Computed values

Compound	Space group	Method	Result
Ni2Pd5Au2	P-1	r2SCAN	nearest neighbours (Ni–Pd) 2.59 Å; nearest neighbours (Ni–Au) 2.71 Å
Ac2AgIn3	Cm	r2SCAN	nearest neighbours (Ag–In) 2.88 Å; nearest neighbours (In–In) 2.94 Å; nearest neighbours (Ac–In) 3.43 Å
CaLaPdSn2	C2/m, #12	r2SCAN	nearest neighbours (Pd–Sn) 2.70 Å; nearest neighbours (La–Pd) 3.26 Å; nearest neighbours (Ca–Sn) 3.31 Å
Mn2CoB2	Cmmm	r2SCAN	nearest neighbours (B–B) 1.76 Å; nearest neighbours (Co–B) 2.16 Å; nearest neighbours (Mn–B) 2.20 Å